formula & space group & case & method & remark & result \\
\hline
monoclinic Ba-Mg-In compound Ba5Mg4In4 & C2/m & - & PBEsol & doubtful: it relaxed to a cell whose proportions differ from the given one's by over 8% & density of states within about 0.4 eV of the Fermi level 0.819 states/eV per atom; shear modulus (Hill average) 7.49 GPa; Young's modulus (Hill average) 20.53 GPa; elastic constant C11 29.28 GPa; elastic constant C12 25.13 GPa; elastic constant C13 20.98 GPa \\
orthorhombic barium lutetium oxide Ba2Lu2O5 & Ima2 & neutral V_Ba defect, 36-atom cell & DSH & - & calculated widest gap near the Fermi level 2.900 eV; calculated gap between filled and empty levels 0.690 eV; largest spin moment on one atom 0.621 μB \\